DFT results

According to r²SCAN+rVV10//rev-vdW-DF2, the reaction HCOOH* → CHOH* + O* on Ru(0001) precovered with 0.6 cymene per nm² (1.59 nm² cell, cymene: p-cymene) (remark: the same calculation in rev-vdW-DF2 missed its lab check on clean surfaces' barriers; the clean surface's cell may differ in width) has a difference in gas-referenced transition-state energy between the covered and clean surfaces (covered − clean) of -0.03 eV.